First-principles data

Nb3Al (space group Pm-3n), free-standing 1.09 nm thick (111) film, 15 atomic layers, both faces Al-terminated / PBEsol on rescaled r2SCAN geometries / density of states at the Fermi level 0.906 states/(eV atom)
zinc-blende InP (space group F-43m), Ru on In's site, net spin 1 μB at charge 0 and 2 μB at charge -1 / DD-r2SCAN (remark: such values missed their lab check) / relaxation energy (charge 0, from the geometry of charge -1) 0.18 eV / Huang Rhys factor (charge 0, from the geometry of charge -1) 12 / effective phonon energy (charge 0, along the 0/-1 configuration coordinate) 14 meV / relaxation energy (charge -1, from the geometry of charge 0) 0.18 eV / Huang Rhys factor (charge -1, from the geometry of charge 0) 11 / effective phonon energy (charge -1, along the 0/-1 configuration coordinate) 14 meV
alpha-quartz SiO2 (space group P3221), B on Si's site next to N on O's site, in its lowest form at each charge / HSE06 (remark: the supercell may bias an open shell's anisotropy; not checked against measurements) / change in formation energy at a hydrostatic volume change of -1.5% (charge -1, Fermi level at the valence band top) -37 meV / change in formation energy at a hydrostatic volume change of +1.5% (charge -1, Fermi level at the valence band top) 34 meV / change in formation energy at -2% biaxial strain in the (001) plane (charge -1, Fermi level at the valence band top) -65 meV / change in formation energy at +2% biaxial strain in the (001) plane (charge -1, Fermi level at the valence band top) 49 meV / change in formation energy at -1% strain under uniaxial stress along [100] in the most favourable orientation (charge -1, Fermi level at the valence band top) -31 meV / change in formation energy at +1% strain under uniaxial stress along [100] in the most favourable orientation (charge -1, Fermi level at the valence band top) -13 meV
diffusion of the pair of substitutional Cu and a vacancy on Rh sites along the Σ5 (310)[001] symmetric tilt grain boundary in CsCl-type RhAl / RPBE (remark: not checked against measurements) / segregation energy from the same defect in bulk RhAl (negative if bound) -1.25 eV
Ru(C<sub>2</sub>H<sub>7</sub>NO)(OH)(H<sub>2</sub>O)<sub>4</sub>⁺ (aq), octahedral, singlet, ligand bound by 1 amine N, protonated at alcohol O; ligand, in any protonation state: ethanolamine / ωB97M-V/SMD//B3LYP-D4 with no outer waters / HOMO energy -7.588 eV / LUMO energy (may be a diffuse state) 0.532 eV / continuum solvation energy -336.7 kJ/mol / dipole moment (about the center of mass) 12.11 D
GaP, Zn-on-Ga substitution neighboring a Zn-on-Ga substitution, charge -1, spin 1/2, about C2v symmetry, nucleus: Ga with 4 P at 2.32 to 2.37 Å, 2.32 Å from the atom with the most spin, mean of 2 alike / PBEsol on HSE06 geometries (remark: probably depends on the cell's size; the isotropic part lacks core polarization) / isotropic ⁶⁹Ga hyperfine coupling a -19.7 MHz / axial ⁶⁹Ga hyperfine coupling b (A∥ = a + 2b) -0.71 MHz
gaseous Cr(hmds)2(tmeda), from the crystal with space group C2/c, 4 formula units per primitive cell / r2SCAN on an unrelaxed geometry taken from a crystal / energy of the S = 1 state relative to the S = 2 state 107 kJ/mol / energy of the S = 0 state relative to the S = 2 state 324 kJ/mol
a-InGaZnO (In:Ga:Zn = 4:1:1), O atom (neighbours In at 2.03 Å (which has 5 O), In at 2.12 Å (5 O), In at 2.17 Å (5 O); 2.7 Å from the defect) at an O vacancy (charge 0; the missing O was bonded to 3 In; nearest metals In at 1.7 Å, In at 2.1 Å, In at 2.5 Å, In at 3.1 Å and In at 3.1 Å), 1 eV broadening applied, energy calibrant: measured ZnO peak / r2SCAN with a full core hole (remark: such values missed their lab check; a learned potential made the glass; it may ionize in a larger cell) / onset of the O K-edge absorption (where the cross-section reaches 0.25 Mb) 530.91 eV / centroid of the O K-edge absorption (over 528 to 548 eV) 538.35 eV / peak energy of the O K-edge absorption (1st of 4 peaks) 532.6 eV / peak energy of the O K-edge absorption (2nd of 4 peaks) 536.0 eV / peak energy of the O K-edge absorption (3rd of 4 peaks) 538.0 eV / peak energy of the O K-edge absorption (4th of 4 peaks) 545.6 eV